First-principles data

formula & system & functional & remark & result \\
\hline
adsorbed CH$_2$CHCH on Cu(111) & - & rev-vdW-DF2 & this method missed its lab check & ΔE$_{form}$ (ref. CH$_4$(g) and H$_2$(g)) 3.85 eV \\
amorphous InGaZnO$_4$ with one O atom replaced by N & O site, originally CN = 3 with r(O–Ga) = 1.83, 1.85 Å and r(O–Zn) = 1.96 Å, E$_C$ − E$_F$ = 0, w.r.t. ½N$_2$ and ½O$_2$ & HISS & a learned potential made the glass; not checked against measurements, and a related check on crystals missed; one site in one model & formation energy in charge state +1 6.49 eV; formation energy in charge state -1 3.83 eV \\
interstitial H near the interface of amorphous Al2O3 on amorphous InGaZn4O7 & 2.2 Å into the amorphous InGaZn4O7 from interface 1, bonded to 1 O at charge +1, bonded to 2 Ga at charge -1, Fermi level at the VBM of amorphous InGaZn4O7, against H2 molecules & r2SCAN & one site in one model; not checked against measurements & defect formation energy in charge state +1 -1.92 eV; defect formation energy in charge state 0 2.37 eV; defect formation energy in charge state -1 3.28 eV \\
V_O near the a-HfO$_2$/a-In$_3$GaZn$_2$O$_8$ interface & distance to interface 1 = 6.4 Å, in a-In$_3$GaZn$_2$O$_8$, neighbors 1 × Ga, 2 × In, 1 × Zn, E$_F$ − E$_{VBM}$(a-In$_3$GaZn$_2$O$_8$) = 0, μ from the O$_2$ molecule & HISS & one site in one model; a lower structure may be missing; not checked against measurements & defect formation energy in charge state +2 -3.20 eV \\
an O vacancy holding one H in amorphous In-Zn oxide (In:Zn = 1:1) & mean over sites, Fermi level at the conduction band minimum, against ½O2 and ½H2 & HISS & a learned potential made the glass; not checked against measurements; some of its traps are shallow in r2SCAN, and may ionise in a larger cell & formation energy in charge state -1 4.76 eV \\
CH2OH adsorbed on N/Ti-terminated TiN(100) & - & optB88-vdW//rev-vdW-DF2 & the same calculation in rev-vdW-DF2 missed its lab check & formation energy relative to CH$_4$(g), H$_2$O(g) and H$_2$(g) 1.06 eV \\
one F atom replacing one O atom in amorphous In-Zn oxide (In:Zn atomic ratio 1:3) & O site with initial bond lengths O–Zn 1.93, 2.02, 2.03 Å and O–In 2.11 Å, Fermi level at the CBM, chemical potentials from ½F$_2$ and ½O$_2$ & HSE06 & a learned potential made the glass; not checked against measurements; one site in one model; in a larger cell the conduction band may take its electrons & formation energy in charge state -1 0.85 eV \\
Ta-site vacancy in a-Ru$_{50}$Ta$_{50}$ & averaged over sites & r2SCAN & not checked against measurements; a learned potential made the glass; only 2 sites gave a value; sites were chosen for an easy hop of the host's atom & energy of formation with respect to bulk Ta 2.92 eV \\